Computed values

With r²SCAN+rVV10, we obtain for Sr2ZnH6 (Fm-3m) a mass density of 3.93 g/cc, an energy relative to competing phases of 63 meV atom⁻¹ and a cohesive energy of the solid of 2.63 eV per atom.

Calculations on CdSnP2 (Pmc21) with LDA yield a mass density of 5.00 g/cc. As measured, CdSnP2 (chalcopyrite, I-42d) has a density of 4.85 g/cm³ (298 K, X-ray).

Calculations on HfPtSi (Pnma) with r2SCAN yield an E_f of -1.17 eV per atom.

Calculations on Cs2SrHgSb2 (Pmc21) (temperature: 300) with Boltzmann equation in PET-OMAD, on a structure that the potential relaxed and DFT didn't yield a directionally averaged lattice contribution to the thermal conductivity at 300 K (MLFF + BTE) of 0.37 W m⁻¹ K⁻¹, a κ_L along the highest-κ_L direction (BTE, MLIP, 300 K) of 0.52 W m⁻¹ K⁻¹, a lattice contribution to the thermal conductivity at 300 K, minimized over direction (Boltzmann equation, ML interatomic potential) of 0.21 W m⁻¹ K⁻¹, a MLIP-based Boltzmann-transport lattice thermal conductivity anisotropy (highest/lowest direction) at 300 K of 2.50, a direction-averaged LTC in the isotopically pure limit at 300 K (MLP-based phonon BTE) of 0.37 W m⁻¹ K⁻¹ and a phonon ⟨Γ/ω⟩ at 300 K (MLIP, BTE) of 5.7 %.

Calculations on Sc2BiAs (R-3m) with r2SCAN yield an e-ph-limited resistivity at 300 K, minimised over current direction of 20.45 μΩ·cm, a ρ_max/ρ_min over crystal directions of 1.25, a r2SCAN electron-phonon resistivity at 77 K in the Ziman approximation of 2.94 μΩ·cm, a r2SCAN phonon-limited TCR at 300 K of 0.37 % per K, a Drude relaxation time at 300 K (r2SCAN) of 28.3 fs and a Drude plasma frequency calculated with r2SCAN of 2.81 eV.

With PBEsol, we obtain for Cs4PtAu3 (C2/m) a mass density of 7.40 g/cc and a density of states at the Fermi level of 0.36 per eV per atom.

Calculations on ordered GeBr0.5Cl1.5 (Pc) with HSE06 yield a computed energy gap of 3.70 eV.

Calculations on Na3Ra5Pt (I4mm) with isotropic Eliashberg theory in PBEsol yield an isotropic Eliashberg T_c of 0.0 K.

Calculations on La2ZnPtO6 (P21/c) with r2SCAN yield a cell volume per atom of 12.6 Å^3/atom.

Calculations on Ti2H5 (R-3m) with anisotropic Eliashberg theory in PBEsol yield a T_c (aniso. Eliashberg) of 0.5 K.

With PBEsol, we obtain for MgIrH3 (Cmcm) a cell volume per atom of 8.5 Å^3/atom.

With r2SCAN, we obtain for CsPaO3 (Pm-3m) a computed minimum vertical gap between the valence and conduction bands of 3.32 eV.

With r2SCAN, we obtain for LaRuSi (P4/nmm) a Drude plasma frequency calculated with r2SCAN of 3.53 eV, a r2SCAN square-wire resistivity ρ (w = 8 nm, T = 300 K) of 55.3 μΩ·cm, a r2SCAN electron-phonon resistivity at 77 K in the Ziman approximation of 9.90 μΩ·cm, a r2SCAN phonon-limited TCR at 300 K of 0.36 % per K, a Drude relaxation time at 300 K (r2SCAN) of 7.3 fs and a ρ_max/ρ_min over crystal directions of 1.34.

With r2SCAN, we obtain for CaSnP2Se6 (P-1) a mass density of 4.50 g/cc and an energy relative to competing phases of 14 meV atom⁻¹.

Calculations on ZnTa2O6 (R3) with GW (G0W0@r²SCAN) yield a computed energy gap of 5.26 eV. Measurements on ZnTa2O6 (Pbcn) find a band gap of 4.36 eV.

With r²SCAN+rVV10, we obtain for Lu2S3 (Pnma) a lowest optical phonon frequency at Γ of 47 cm-1 and a top of the phonon spectrum at Γ with the LO–TO correction applied of 358 cm-1.

Calculations on L12 NbZn3 with r2SCAN yield an E_f of -0.20 eV per atom.

With r2SCAN, we obtain for ScPd3H (Pm-3m) a minimum over directions of the r2SCAN phonon-limited resistivity ρ at 300 K of 29.75 μΩ·cm.

With r2SCAN, we obtain for Na6MgCH4I8 (Imm2) an E_f of -1.06 eV per atom.

Calculations on Ti5N4H (R-3m) with linear response in r²SCAN yield an electron-phonon coupling strength of 0.90.

Calculations on Na2Ba(O2)2 (C2/m) with HSE06 yield a computed energy gap of 4.41 eV.

Calculations on Pd2Tl2Pb (P-3m1) with r2SCAN yield a net magnetic moment μ of 0.00 μ_B/atom.

With r2SCAN, we obtain for LuAlF6 (P42/mcm) (remark: without LO-TO splitting) a top zone-centre optical mode of 681 cm-1.

Calculations on Cu2ZrS4 (P-3m1) with r2SCAN yield an E_f of -0.91 eV per atom.

With derived from G0W0@r²SCAN, we obtain for GeSbTe2I (P-3m1) (start: r²SCAN) a distance of the one-shot GW band gap from 0.8 eV of 0.32 eV.

With PBE+D3, we obtain for Ba2BiAs2 (Immm) a mass density of 6.83 g/cc and a density of states at the Fermi level of 0.39 per eV per atom.

With PBE, we obtain for ReNi4 (I4/m) an E_f of -0.06 eV per atom.

With PBEsol, we obtain for ordered Ba0.5Sr1.5Pt (R3m) an electrical resistivity at 300 K of 29.8 μΩ·cm.

Calculations on CaPb2F6 (P-62m) with r2SCAN yield an ε_s of 62.4.

With r2SCAN, we obtain for Na2LiNbO4 (P2/c) a net magnetic moment μ of 0.00 μ_B/atom.

With r²SCAN+rVV10, we obtain for Hg3BClF3 (Cm) a cell volume per atom of 20.1 Å^3/atom.

With r²SCAN+rVV10, we obtain for BaMg2P2 (P-3m1) a largest Brillouin scattering figure of merit n⁷p²/ρv of 462 10⁻⁹ m² s/kg, a pressure dependence of the mean index of refraction d⟨n⟩/dP of 5.24 10⁻³ per GPa, a largest stress-optical coefficient of 17.57 per TPa and a largest longitudinal-mode acousto-optic figure of merit of 5.09 10⁻¹⁵ s³/kg.